| Compound | Space group | Method | Result |
|---|---|---|---|
| CeEuGe₄Pt₂ | No. 38 | r2SCAN | shortest Pt–Ge bond length 2.45 Å; shortest Ce–Ge bond length 3.26 Å; shortest Eu–Ge bond length 3.29 Å |
| MnNi₆V | No. 123 | r2SCAN | nearest-neighbour Ni–Ni distance 2.46 Å; shortest V–Ni bond length 2.46 Å; shortest Mn–Ni bond length 2.50 Å |
| Ni₂Pt₅Zn | No. 55 | r2SCAN | shortest Pt–Zn bond length 2.61 Å; shortest Ni–Pt bond length 2.64 Å |
| CuFe₂O₁₂V₃ | No. 2 | r²SCAN+U | shortest V–O bond length 1.58 Å; shortest Cu–O bond length 1.78 Å; shortest Fe–O bond length 1.88 Å |
| S₃Y₄ | No. 166 | r²SCAN+rVV10 | shortest Y–S bond length 2.70 Å |
| Pb5As3O9Cl | P63/m | r2SCAN | shortest As–O bond length 1.75 Å; shortest Pb–O bond length 2.40 Å; shortest Pb–Cl bond length 3.14 Å |
| Na3Cu2US6 | C2/m | r2SCAN | shortest Cu–S bond length 2.32 Å; shortest U–S bond length 2.53 Å; shortest Na–S bond length 2.69 Å |
| HfNi₂Sn₂Ti | No. 6 | r2SCAN | shortest Ni–Sn bond length 2.53 Å; shortest Ti–Ni bond length 2.55 Å; shortest Hf–Ni bond length 2.61 Å |
| Cl₈CsKTl₂ | No. 82 | r²SCAN+rVV10 | shortest Tl–Cl bond length 2.46 Å; shortest K–Cl bond length 3.23 Å; shortest Cs–Cl bond length 3.39 Å |
| CdNpO₆Pb₂ | No. 14 | r²SCAN+U | shortest Np–O bond length 1.98 Å; shortest Cd–O bond length 2.28 Å; shortest Pb–O bond length 2.40 Å |
| AsSb₃ | No. 166 | r²SCAN+rVV10 | shortest Sb–As bond length 2.92 Å; nearest-neighbour Sb–Sb distance 3.04 Å |
| IrPd₃Te₈ | No. 12 | r²SCAN+rVV10 | shortest Ir–Te bond length 2.65 Å; shortest Pd–Te bond length 2.69 Å |